## single Rh atom adsorbed at an A-type, square-microfaceted step of Ru(0001)
DFT-PBEsol results
remark: the same calculation in r2SCAN+rVV10 missed its lab check on metal adatoms
E_ads at the step foot (vs. free atom, negative = bound): -6.878 eV